Calculated properties

SrCu₂Se₂ (strontium copper selenide) (space group P-3m1) by r2SCAN -> hole mass (harmonic mean over directions) 0.295 m_e
La-Ni-Al compound La₄NiAl₃ (space group Pmm2) by AM05 -> density of states within about 0.2 eV of the Fermi level 1.091 states/eV per atom
MgCd₂Zn₂Se₅ (magnesium cadmium zinc selenide) (space group Imm2) by r2SCAN -> hole mass (harmonic mean over directions) 0.372 m_e, shear modulus (Hill average) 20.03 GPa, Young's modulus (Hill average) 53.69 GPa, Poisson's ratio (Hill average) 0.340, longitudinal speed of sound in a polycrystal 4.070 km/s
cesium tetrafluoroaurate(III) (space group Immm) by BEEF-vdW -> formation energy -1.9 eV per atom
CsLiNaS₄Ta (space group I-4) by r2SCAN -> highest zone-centre vibration of the computed cell 436.7 cm⁻¹, energy of mixing from CsNa2TaS4 and CsLi2TaS4 in the I-42m structure -8.634 meV/atom
In3As2 (space group R-3m), on the lattice of Sc3As2 by r2SCAN -> density of states within about 0.2 eV of the Fermi level 0.364 states/eV per atom
Hf2TaN3 (space group C2/m) by LDA -> density of states within about 0.4 eV of the Fermi level 0.317 states/eV per atom
MgAl2GeN4 (space group I-42m) by r2SCAN -> lattice constant a 4.498 Å, lattice constant c 8.720 Å, density 3.895 g/cm³, mean distance to the nearest neighbour 1.900 Å
Sc-Zr-Ru-Co compound ScZrRuCo (space group F-43m) by LDA -> formation energy -0.5 eV per atom
Zr₃Nb₃N₄ (zirconium niobium nitride) (space group R32) by PBEsol -> bulk modulus 251 GPa
CsAlSe₃ (cesium aluminum selenide) (space group Cc) by HSE06 -> calculated band gap 2.8 eV
HfW₂Si₆ (hafnium tungsten silicide) (space group C222) by HSE06 -> calculated band gap 0.0 eV